DFT (r2SCAN) gives a Ga atom (bonded to 5 O; 3.71 Å from the defect) at interstitial H (charge -1; as H on metal; nearest metals Zn at 1.7 Å, Zn at 1.7 Å, In at 2.6 Å, Ga at 3.3 Å and Zn at 3.3 Å) in a-InGaZnO4 (remark: not checked against measurements; a learned potential made the glass; usually not the lowest form at this charge; without the cell's charged background, about 0.2 eV higher per unit of positive charge; with the core hole its sign may differ) an initial-state gallium 1s core-electron binding energy minus its mean value in the film without defects of -0.68 eV and a Ga 1s BE shift (initial state only, same atom, defective minus pristine) of 0.00 eV.